Simulation summary

Q: What does r2SCAN+U give for Li4Co3Fe(PO4)4 [Pm]?
A: The calculated minimum direct energy gap is 2.63 eV.

Task: estimate the HSE06 result for Mg3MoN4 [Pmn21].
Answer: volume 12.7 Å^3/atom